Compound  Symmetry  System  Method  Remark  Result
a free-standing (100) film of 6 cation layers cut from antipolar orthorhombic (Pbca) Hf0.5Zr0.5O2  -  indexed on a 10.0 × 5.2 × 5.1 Å cell, Hf and Zr in alternate planes, with 1 H2O taken up on each face per 27 Å² cell  HSE06 on r²SCAN+rVV10 geometries  not checked against measurements; the bare film is only metastable; sensitive to the arrangement of H  ionization energy shift with respect to the bare film (referenced to the bulk band edge, average of both faces) -0.83 eV
hydroxylated alpha-Al2O3 (0001) carrying 15.3 × 10¹⁴ bridging OH/cm²  -  band of the antisymmetric deformation of CH3 bonded to N (mixed with the antisymmetric deformation of CH3 bonded to Si; 4 modes per cell) at the reacting site before the step O-H* + O-SiMe2(NMe2)* → (O)2SiMe2* + HNMe2 (earlier: SiMe2(NMe2)2 binds at O-H and loses NMe2 as HNMe2), 1.4 nm² per periodic cell  r²SCAN+rVV10  not checked against measurements  out-of-plane IR intensity per cell 13 km/mol
(101) face of alpha-cristobalite SiO2 carrying 4.9 hydroxyls per square nanometre as single silanols  -  N atom (in a molecule with no bond to the surface; bonded to B and 2 C; accepting an H bond from O; one of 3 alike) of intact adsorbed B(NMe2)3, θ = 0.61 nm⁻²  HSE06 ΔSCF on r²SCAN+rVV10 geometries  its lab check passed, but had no case like this  binding energy Eb of the nitrogen 1s level with respect to the vacuum level of the surface without adsorbates (calibrated to one measured line) 404.54 eV
the reaction CH3C(CH2)CH2* → tmm* + H* on Al/Cu-terminated η2-CuAl(001) (axes b < c < a)  -  tmm: trimethylenemethane  harmonic transition-state theory on RPBE//rev-vdW-DF2  the barrier may be too low, as DFT didn't follow the whole path  base-10 logarithm of the forward reaction rate constant in s⁻¹ at 200 °C 3.5; base-10 logarithm of the forward reaction rate constant in s⁻¹ at 300 °C 5.1; base-10 logarithm of the forward reaction rate constant in s⁻¹ at 400 °C 6.2; log10 kb (s⁻¹ per site, unit coverages) at 300 °C 3.5
w-AlN  -  carbon–scandium defect pair (C_N–Sc_Al), charge 0, spin 1/2, about C3v symmetry, nucleus: Al with 4 N at 1.90 to 1.91 Å, 2.84 Å from the atom with the most spin  r²SCAN on HSE06 geometries  -  ²⁷Al quadrupolar coupling constant 2.75 MHz; Voronoi spin population of the atom 0.001 electrons
Si3H8* dissociation to SiH3SiHSiH3* + H* on the Ru/Si termination of CsCl-type RuSi(110), Cl-precovered at 7.2 nm⁻²  -  slab cell with a surface area of 0.97 nm²  harmonic transition-state theory on optB88-vdW//rev-vdW-DF2  the same calculation in rev-vdW-DF2 missed its lab check on clean surfaces' barriers; the surface itself rearranges; the layer rearranges into a higher form than its reference, and a lower one may exist; an adsorbate has partly split; an adsorbed state may be short-lived; the barrier may be too high, as the path starts above the reactants' lowest state  log10 kb (s⁻¹ per site, unit coverages) at 300 °C 6.8
the gas-phase protolysis Ga(CH3)(OH)2 + H2O → Ga(OH)3 + CH4  -  -  ωB97X-D3(BJ)  -  molar reaction entropy ΔrS at T = 298 K and p = 1 bar -28.7 J/(mol K); change in zero-point energy on reaction 2.9 kJ/mol
SiGe (F-43m) with Be replacing 1.56% of the Ge atoms (3.7×10²⁰ cm⁻³)  -  ordered alloy, periodic dopants in charge state q = 0, undoped lattice parameters from r2SCAN, w/o SOC  r²SCAN  not checked against measurements  calculated energy gap of the pure host crystal 0.774 eV
bare ruthenium (0001) substrate  -  band of the in-plane vibration of H bonded to three Ru (the lower in wavenumber of 2 such; one mode per cell) at the reacting site after the step BH3 → BH2* + H*, 1.0 nm² per periodic cell  r²SCAN+rVV10  not checked against measurements; the product may have lower forms  out-of-plane IR intensity per cell 0.0 km/mol
(011) twin boundary in monoclinic HfO2 with N substituted on an O site  -  O site at 3.2 Å from the boundary plane, net charge -1, 1 solute/1.13 nm²  r²SCAN  not checked against measurements; no finite-size charge correction; the two grains differ in potential  E_seg relative to a substitutional site in bulk HfO2 (negative if bound) -0.45 eV
p(2×2)-reconstructed Ge(100) slab (initially adsorbate-free, tilted dimers) with HF added at an areal density of 3.1 nm⁻²  -  recoil ejection of GeF from the surface, entire GeF fragment knocked perpendicularly away from the surface, initially held by 3 Ge–Ge bonds with its Ge atom 1.66 Å lower than the highest atom, lateral cell area 1.28 nm², 0 K  r²SCAN  this method missed its lab check on differences between elements' cohesive energies  ΔE for removal of neutral GeF to infinity (all atoms frozen) 5.05 eV
Si-H scission in the SiGe cluster model SiH(GeH3)2-H by H2O, assisted by NH3, in water  -  microsolvated by 3 extra waters, 1 mol/L etchant, associative route  ωB97M-V/C-PCM//B3LYP-D4  this method missed its lab check  reactant-complex free energy at 25 °C, referenced to the free reactants 42.4 kJ/mol; Gibbs energy of activation for TS1 measured from the separated reactants (Si-O formation and H transfer, 25 °C) 79.6 kJ/mol; Gibbs free energy of the first intermediate (adduct) relative to the separated reactants at 25 °C 64.1 kJ/mol; Gibbs energy of the 2nd intermediate with respect to the infinitely separated reactants at 25 °C (bond ruptured, new group attached to the centre) 108.3 kJ/mol; free energy of the product complex with respect to the isolated reactants at 25 °C -24.5 kJ/mol
bare (111) slab of bixbyite-phase Y2O3  -  surface Y atom (bonded to 5 O, and to O of the adsorbate; 0.8 Å below the adsorbate-free surface's top heavy atom; one of 2 alike) beside reacted MeOH (split into CH3O (on Y) and H (on O)), θ = 0.52 nm⁻²  r²SCAN ΔSCF on r²SCAN+rVV10 geometries  its lab check passed, but had no case like this; other products may be lower; less sure for a transition metal in a compound  ΔBE(Y 3d5/2) vs. the substrate peak 0.30 eV; initial-state contribution to the Y 3d5/2 core-level shift relative to the substrate peak 0.13 eV; final-state component of the Y 3d5/2 CLS (referenced to the substrate line) 0.17 eV
Dy2O3  Ia-3  Ag on Dy's site, on the 8a site with 6 O neighbours at a mean 2.28 Å  HSE06  -  upper limit of the stable charge-state range 2 e; lowest charge state that is stable -2 e
the aqueous equilibrium [TeCl(OH)3(H2O)2] ⇌ [TeOCl(OH)2(H2O)]⁻ + H2O + H⁺  -  -  LC-ωPBE-D3(BJ)/SMD//B3LYP-D4 with no outer waters and a literature proton hydration energy  the same calculation in ωB97M-V/SMD missed its lab check; the method's mean absolute error on like measurements is 4.1 log units  negative base-10 logarithm of the acid dissociation constant at 25 °C 6.1
YAl3N4  Cm  cerium at the aluminum position, chemically ordered alloy, 2a site, 4 N neighbors, mean bond length 1.96 Å, elemental reservoirs  rev-vdW-DF2 with HSE06 band edges  not converged with the cell's size; not checked against measurements  defect formation energy at mid-gap 0.77 eV; equilibrium charge state for a mid-gap Fermi level 1 e
wurtzite GaN  P63mc  interstitial arsenic, charge state +3, free-carrier scattering neglected, directionally averaged  HSE06 (partly with r²SCAN force constants) + T-matrix and Boltzmann transport  the same calculation in r2SCAN missed its lab check on dopants that give free carriers; the defect's scattering is probably a little low; rough, as it's largely extrapolated to long waves  phonon thermal conductivity at room temperature and a defect density of 1 × 10²¹ cm⁻³ 32.3 W/mK
amorphous In-Ga-Zn oxide (In:Ga:Zn = 3:1:1)  -  In atom (bonded to 5 O at 2.05 to 2.47 Å), defect-free, quenched sample 7  LAK on r²SCAN geometries  such values missed their lab check, which had only other elements; a learned potential made the glass  C_Q(¹¹⁵In) -323 MHz
perovskite SrHfO3 with 1 La and 1 K for Sr per 8 formula units  -  Pm-symmetry configuration, lowest in energy of those found, stress σ = 0, pseudocubic directions with c ≥ b ≥ a  PBEsol  not checked against measurements  cell parameter a 4.068 Å; b-axis lattice constant 4.070 Å; c-axis lattice constant 4.080 Å; formula unit volume Vfu 67.55 Å3; mean metal–anion–metal bridging angle between octahedra 156.9 degrees; greatest deviation of any interaxial angle from 90° 0.4 degrees
zinc-blende GaP  F-43m  Au on Ga's site, charge +1, spin 3/2, about Td symmetry, nucleus: P with 4 Ga at 2.36 Å, 9.74 Å from the atom with the most spin, mean of 12 alike  PBEsol on HSE06 geometries  the ground state is unsure; a mean over unlike nuclei or directions; not a gapped ground state in this method  Voronoi spin population of the atom 0.013 electrons
W  Pm-3n  bismuth diffusion via vacancies, substitutional on the W site, paired with V_W  optB86b-vdW on r²SCAN geometries  not checked against measurements  energy barrier for migration parallel to [010] 3.82 eV; upper-bound activation energy for migration in three dimensions 3.91 eV; E_saddle,max (solute hops) − E_min (solute–vacancy pair) 2.71 eV; binding energy of the solute–vacancy pair (positive values mean binding) 1.85 eV
adsorbate-free Al(111) surface  -  ordered monolayer of the phosphonic acid C6H6F9O3P (R-PO(OH)2 → RPO3H* + ½ H2, R = 1H,1H,2H,2H-perfluorohexyl), 2.9 molecules per square nanometre, with 1 in the computational cell  rev-vdW-DF2  this kind of calculation missed its lab check; such changes were mostly too negative; a thicker slab binds a little more weakly  Φ_coated − Φ_uncoated -0.39 eV
a-InGaZnO4 model prepared by cooling at 3 K/ps  -  In atom (bonded to 6 O; 3.65 Å from the defect) at an O vacancy with one H 2.3 Å away (charge -1; as H on metal; the missing O was bonded to 2 In and 1 Ga; the metals nearest to the vacant site are Ga at 1.4 Å, In at 1.8 Å, In at 2.2 Å, Ga at 3.3 Å and Zn at 3.5 Å)  HSE06 on r²SCAN geometries  such values missed their lab check, which had only other elements; a learned potential made the glass; metals trap two of the electrons, and in HSE06 such forms are almost never as stable as charge +1  C_Q(¹¹⁵In) 239 MHz
oxygen interstitial near the heterointerface of an amorphous HfO2 film on amorphous Al2O3  -  0.9 Å into the amorphous HfO2 from interface 1, bonded to 1 Hf + 1 O at charge +2, bonded to 2 Al + 1 Hf at charge -2  TASK  one site in one model; a metastable level in HSE06; the glass itself may hold the carrier; not converged with the cell's size; its depth differs with its charge; the same calculation in HSE06 missed its lab check  thermodynamic transition level ε(-1/-2) relative to the valence band maximum of amorphous HfO2 0.64 eV